We ran PBEsol on B1 Mo1 O3 [R-3c] and found that its E_form is -1.89 eV atom⁻¹.
When As1 Bi1 I1 S1 Sb1 Te3 [R3m] is calculated with r²SCAN+rVV10, the E_form is -0.20 eV atom⁻¹.
When As2 Co1 Zr2 [P63/mmc] is calculated with PBEsol, the E_form is -1.02 eV atom⁻¹.
When Na1 S2 Ta1 [P-6m2] is calculated with r²SCAN, the E_form is -1.36 eV atom⁻¹.